First-principles data

Calculations on BaCu$_{2}$GeS$_{3}$Se (No. 1) with SCAN0 yield a theoretical energy gap of 2.77 eV.